Simulation summary

## a-In-Ga-O (cation ratio In:Ga = 1:2), Ga atom (bonded to 5 O; 3.29 Å from the defect) at interstitial H (charge +1; as a hydroxyl; nearest metals Ga at 2.5 Å, In at 2.6 Å, Ga at 2.6 Å, In at 2.7 Å and In at 2.9 Å)
LAK on r2SCAN geometries results
remark: such values missed their lab check; a learned potential made the glass
C_Q(⁷¹Ga): -13.7 MHz

## single indium atom on the (100) face of copper
transition-state theory on RPBE with r2SCAN+rVV10's prefactor results
remark: the same calculation in r2SCAN+rVV10 missed its lab check on barriers
hopping rate per path in the easiest direction at 25 °C: 1.7e+09 s⁻¹
hopping rate per path in the easiest direction at 100 °C: 7.3e+09 s⁻¹
hopping rate per path in the easiest direction at 250 °C: 3.7e+10 s⁻¹
hopping rate per path in the easiest direction at 400 °C: 9.2e+10 s⁻¹

## the aqueous conversion of [Fe(C3H3O4)(H2O)5]⁺ (octahedral, quintet, ligand bound by 1 carboxyl O, protonated at carboxyl O) to [Fe(C3H3O4)(H2O)4]⁺ (octahedral, quintet, ligand bound by 2 carboxyl O, protonated at carboxyl O), balanced by liquid water; ligand, in any protonation state: malonate
LC-ωPBE-D3(BJ)/SMD//B3LYP-D4 with no outer waters results
remark: not checked against measurements
Gibbs energy change under standard-state conditions at 25 °C: -8.3 kJ mol⁻¹

## amorphous In-Ga-Zn-O (In:Ga:Zn = 2:3:1), Ga atom (neighbours O at 1.82, 1.82, 1.85 and 1.88 Å; nearest metal Zn at 2.95 Å; 2.29 Å from the defect) at interstitial H (charge +1; as a hydroxyl; nearest metals Ga at 2.3 Å, Ga at 2.5 Å, Ga at 2.5 Å, Ga at 2.9 Å and Zn at 3.0 Å)
HSE06 on r2SCAN geometries results
remark: such values missed their lab check; a learned potential made the glass; includes a lasting rearrangement of the glass
C_Q(⁷¹Ga): -20.4 MHz
asymmetry parameter η of the electric field gradient tensor: 0.42